formula	symmetry	system	theory	result
monoclinic ordered Hf₀.₅Zr₀.₅PCl	Pm, #6	-	PBE+D3(BJ)	a 5.927 angstrom; b lattice parameter 3.648 angstrom; lattice constant c 6.320 angstrom; D_calc 4.893 g/cm^3; average nearest-neighbor distance 2.555 angstrom; lattice parameter β (conventional cell) 90.00 °
trigonal AlSb (aluminum antimonide)	P3m1, #156	Sn_Al, 1 in 18	DFT (PBE)	a 4.431 angstrom; lattice constant c 7.225 angstrom; average bond length at the dopant site (4 nearest neighbors) 2.892 angstrom; relative variation of the volume per atom 1.557 %